| crystal | theory | remark | result | measured |
|---|---|---|---|---|
| PbZrₓSn₁₋ₓO₃ (x = 0.5)–LaScₓIn₁₋ₓO₃ (x = 0.5) heterointerface on KTaO₃(001) | a dielectric-dependent hybrid+SOC | this method failed a lab check: barrier for electrons | electron barrier from the first layer into the second 2.92 eV | - |
| In0.5Al0.5As/In0.5Ga0.5As on In0.5Al0.5As(001) | HSE06+SOC | - | electron barrier from the first layer into the second -0.499 eV; hole barrier from the first layer into the second -0.277 eV; calculated first layer's gap 1.44 eV; calculated second layer's gap 0.668 eV | - |
| In₀.₃₁₂₅Al₀.₃₁₂₅Ga₀.₃₇₅As–In₀.₆₂₅Al₀.₃₇₅As₀.₁₈₇₅P₀.₈₁₂₅ heterointerface on In₀.₆₂₅Al₀.₃₇₅As(001) | HSE06+SOC | - | electron barrier from the first layer into the second 0.336 eV; hole barrier from the first layer into the second 0.352 eV; calculated first layer's gap 1.01 eV; calculated second layer's gap 1.70 eV | - |
| ZnₓCd₁₋ₓSe (x = 0.3125)–Hg₀.₅₆₂₅Cd₀.₄₃₇₅S₀.₄₃₇₅Se₀.₅₆₂₅ heterointerface on InP(001) | HSE06+SOC | - | electron barrier from the first layer into the second -0.791 eV; hole barrier from the first layer into the second -0.149 eV; calculated first layer's gap 1.56 eV; calculated second layer's gap 0.616 eV | - |
| SrTiₓGe₁₋ₓO₃ (x = 0.75)–AgTaO₃ heterointerface on SrTi₀.₇₅Ge₀.₂₅O₃(001) | a dielectric-dependent hybrid+SOC | this method failed a lab check: barrier for electrons | electron barrier from the first layer into the second 0.0330 eV | - |
| MgSe–ZnₓCd₁₋ₓSe (x = 0.4375) heterointerface on GaSb(001) | HSE06+SOC | - | electron barrier from the first layer into the second -1.05 eV; hole barrier from the first layer into the second -0.808 eV; calculated first layer's gap 3.36 eV; calculated second layer's gap 1.51 eV | - |
| Sr0.5Ca0.5Hf0.25Sn0.75O3/LaScO3 on BaSn0.5Ge0.5O3(001) | a dielectric-dependent hybrid+SOC | this method failed a lab check: barrier for electrons | electron barrier from the first layer into the second 1.46 eV | - |
| GaAs–AlₓGa₁₋ₓAs (x = 0.125) heterointerface on GaAs(001) | HSE06+SOC | - | electron barrier from the first layer into the second 0.0614 eV; hole barrier from the first layer into the second 0.0734 eV; calculated first layer's gap 1.30 eV; calculated second layer's gap 1.44 eV | - |
| Al₀.₆₈₇₅Ga₀.₃₁₂₅As₀.₈₇₅P₀.₁₂₅–GaAs heterointerface on GaAs(001) | HSE06+SOC | - | electron barrier from the first layer into the second -0.197 eV; hole barrier from the first layer into the second -0.447 eV; calculated first layer's gap 1.95 eV; calculated second layer's gap 1.30 eV | - |
| Al0.25Ga0.75N/Al0.0625Ga0.9375N on GaN(0001) | HSE06+SOC | - | electron barrier from the first layer into the second -0.209 eV; calculated first layer's gap 3.68 eV; calculated second layer's gap 3.35 eV | - |
| Zn₀.₅Mg₀.₅S₀.₄₃₇₅Se₀.₁₈₇₅Te₀.₃₇₅–ZnₓCd₁₋ₓSe (x = 0.5625) heterointerface on Zn₀.₅Mg₀.₅S₀.₄₃₇₅Se₀.₁₈₇₅Te₀.₃₇₅(110) | HSE06+SOC | - | electron barrier from the first layer into the second -0.710 eV; hole barrier from the first layer into the second 0.0345 eV; calculated first layer's gap 2.48 eV; calculated second layer's gap 1.80 eV | - |
| AlP–GaP heterointerface on GaP(110) | HSE06+SOC | - | electron barrier from the first layer into the second 0.610 eV; hole barrier from the first layer into the second -0.584 eV; calculated first layer's gap 2.19 eV; calculated second layer's gap 2.22 eV | the interface of AlP with GaP (zincblende): valence band offset = 0.55 eV (GaP's edge is the higher) |
| InₓGa₁₋ₓAs (x = 0.0625)–Al₀.₀₆₂₅Ga₀.₉₃₇₅As₀.₉₃₇₅Sb₀.₀₆₂₅ heterointerface on GaAs(001) | HSE06+SOC | - | electron barrier from the first layer into the second 0.0896 eV; hole barrier from the first layer into the second -0.0551 eV; calculated first layer's gap 1.19 eV; calculated second layer's gap 1.23 eV | - |
| Al₀.₆₂₅Ga₀.₃₇₅As₀.₈₇₅P₀.₁₂₅–Ge₁₋ₓSnₓ (x = 0.0625) heterointerface on Ge(110) | HSE06+SOC | this method failed a lab check: barrier for electrons | electron barrier from the first layer into the second -0.276 eV | - |
| BaTiO₃–K₀.₅Ag₀.₅Nb₀.₂₅Sb₀.₇₅O₃ heterointerface on BaTiO₃(001) | a dielectric-dependent hybrid+SOC | this method failed a lab check: barrier for electrons | electron barrier from the first layer into the second -0.653 eV | - |
| InₓGa₁₋ₓAs (x = 0.875)–In₀.₈₁₂₅Al₀.₁₈₇₅As₀.₈₇₅P₀.₁₂₅ heterointerface on GaSb(001) | HSE06+SOC | - | electron barrier from the first layer into the second 0.296 eV; hole barrier from the first layer into the second 0.116 eV; calculated first layer's gap 0.218 eV; calculated second layer's gap 0.630 eV | - |
| In₀.₁₈₇₅Ga₀.₈₁₂₅As₀.₁₈₇₅P₀.₈₁₂₅–GaAs heterointerface on GaAs(001) | HSE06+SOC | - | electron barrier from the first layer into the second -0.273 eV; hole barrier from the first layer into the second -0.289 eV; calculated first layer's gap 1.87 eV; calculated second layer's gap 1.30 eV | - |
| GaAs0.375Sb0.625/GaAs0.5625Sb0.4375 on InP(001) | HSE06+SOC | - | electron barrier from the first layer into the second -0.108 eV; hole barrier from the first layer into the second 0.151 eV; calculated first layer's gap 0.648 eV; calculated second layer's gap 0.690 eV | - |
| Al₀.₆₂₅Ga₀.₃₇₅As₀.₁₈₇₅P₀.₈₁₂₅–AlP heterointerface on Al₀.₇₅Ga₀.₂₅P(001) | HSE06+SOC | - | electron barrier from the first layer into the second -0.225 eV; hole barrier from the first layer into the second 0.386 eV; calculated first layer's gap 2.08 eV; calculated second layer's gap 2.24 eV | - |
| GaAs0.375Sb0.625/Al0.5Ga0.5As0.375Sb0.625 on InP(001) | HSE06+SOC | - | electron barrier from the first layer into the second 0.464 eV; hole barrier from the first layer into the second 0.231 eV; calculated first layer's gap 0.648 eV; calculated second layer's gap 1.34 eV | - |
| AlₓGa₁₋ₓAs (x = 0.0625)–AlₓGa₁₋ₓAs (x = 0.9375) heterointerface on GaAs(001) | HSE06+SOC | - | electron barrier from the first layer into the second 0.0848 eV; hole barrier from the first layer into the second 0.510 eV; calculated first layer's gap 1.37 eV; calculated second layer's gap 1.97 eV | - |
| In0.75Al0.25As/InAs0.6875P0.3125 on GaSb(001) | HSE06+SOC | - | electron barrier from the first layer into the second -0.169 eV; hole barrier from the first layer into the second 0.0102 eV; calculated first layer's gap 0.631 eV; calculated second layer's gap 0.472 eV | - |
| In0.4375Ga0.5625As0.125P0.875/In0.4375Al0.5625P on AlP(110) | HSE06+SOC | - | electron barrier from the first layer into the second -0.150 eV; hole barrier from the first layer into the second 0.410 eV; calculated first layer's gap 1.39 eV; calculated second layer's gap 1.65 eV | - |
| Ge–Si₁₋ₓGeₓ (x = 0.5) heterointerface on Si₀.₃₁₂₅Ge₀.₆₈₇₅(001) | HSE06+SOC | - | electron barrier from the first layer into the second -0.279 eV; hole barrier from the first layer into the second 0.445 eV; calculated first layer's gap 0.699 eV; calculated second layer's gap 0.866 eV | - |